rhombohedral Sc$_{2}$CdSnO$_{6}$ (R3, rhombohedral), neutral antisite Sn on the Cd sublattice (Sn$_{Cd}$), 40-atom cell | HSE06 hybrid DFT (remark: doubtful) | computed widest gap near the Fermi level 2.448 eV
zinc-blende ZnS (F-43m) | DD-r2SCANH | computed widest gap near the Fermi level 3.853 eV | computed gap between filled and empty levels 3.853 eV [experimental value: band gap 3.7 eV (zincblende, 300 K)]
hexagonal Bi$_{2}$Ge$_{3}$O$_{9}$ (P6$_{3}$/m, hexagonal) | HISS | computed widest gap near the Fermi level 5.512 eV | computed gap between filled and empty levels 5.512 eV
monoclinic AsOF (P2$_{1}$/c, monoclinic) | GW (G0W0 from r2SCAN) | computed widest gap near the Fermi level 6.602 eV | computed gap between filled and empty levels 6.602 eV